Experiment gives TmPd2Sn (Fm-3m) a band gap of 0 eV (D0_3 (BiF3 type), a metal, no gap).
Task: estimate the PBEsol+U result for TmPd2Sn (Fm-3m).
Answer: calculated band gap 0.00 eV

Task: estimate the DFT-r2SCAN result for MgZrGa₂ (P4/mmm).
Answer: lattice constant a 4.222 Å and lattice constant c 4.001 Å

Task: estimate the DFT-HSE06 result for an Ir₂O₂F₃(0 0 1) slab (C2/c) (13.6 Å thick film).
Answer: density of states within about 0.2 eV of the Fermi level 0.218 states/eV per atom

In the lab, PuIr2 (Fd-3m) shows a = 7.531 Å (cubic Laves phase (MgCu2 type)).
Task: estimate the DFT-PBEsol result for PuIr₂ (Fd3̄m).
Answer: lattice constant a 7.478 Å

Q: What does PBEsol+DMFT give for a ScPd₅Zn₄(1 1 0) slab (P4/mmm) (9.0 Å thick film)?
A: The largest lasting moment of a d shell in the paramagnet is 0.000 μB, the largest instantaneous moment of a d shell is 0.646 μB and the mass enhancement of the quasiparticles is 1.001.

Q: What does DFT-PBEsol give for Co₂Pt₃NiCuAu (P1̄)?
A: The density is 15.96 g/cm³, the mean distance to the nearest neighbour is 2.532 Å, the lattice constant a is 4.565 Å, the lattice constant b is 5.376 Å, the lattice constant c is 9.546 Å and the mean distance from Cu to its 12 nearest neighbours is 2.714 Å.

Task: estimate the optPBE-vdW result for Sb substituting for S (site 1 of 7) in Ta2Sn2S7Se (P3m1) (1 in 28).
Answer: density of states within about 0.4 eV of the Fermi level 0.373 states/eV per atom

Task: estimate the vdW-DF3-opt2 result for a NiCu₂Al₂(0 1 0) slab (Cm) (3.5 Å thick film) (remark: doubtful).
Answer: density of states within about 0.2 eV of the Fermi level 0.358 states/eV per atom

Q: What does DFT-PBEsol give for Mn substituting for Fe in a sheet of FeNiTe (1 in 8) (remark: doubtful)?
A: The net spin moment of the cell is 20.05 μB.

Q: What does DFT-HSE06 give for a La₄SbSe₂S(1 1 0) slab (Imma) (6.1 Å thick film) (remark: doubtful: it includes the strain energy of another functional's geometry)?
A: The surface energy is 0.49 J/m².

Task: estimate the HLE17 result for a neutral Sn vacancy (site 2 of 2) in TaSn3Se8 (P-3m1) (36-atom cell).
Answer: density of states within about 0.4 eV of the Fermi level 0.558 states/eV per atom

Task: estimate the r2SCAN+rVV10 result for the neutral point defect V_Na in NaNiSO₄F (C2/c) (32-site supercell, all Δμ = 0 relative to the elemental phases) (remark: not the ground state; doubtful: it includes the strain energy of another functional's geometry).
Answer: formation energy 4.97 eV